Computed values

An O atom (bonded to 3 In and 1 Ga; to 2 In, 1 Ga and 1 Zn without the defect; 3.57 Å from the defect) at an O vacancy (charge 0; the missing O was bonded to 2 In and 1 Zn; nearest metals In at 1.8 Å, Zn at 2.2 Å, In at 2.5 Å, Ga at 3.3 Å and In at 3.6 Å) in low-density amorphous structure of InGaZnO$_4$ at 4.75 grams per cubic centimetre was studied in r2SCAN (remark: such values missed their lab check; a learned potential made the glass; includes a lasting rearrangement of the glass), where its quadrupole coupling C_Q of ¹⁷O equals 2.47 MHz and its field-gradient asymmetry η equals 0.33.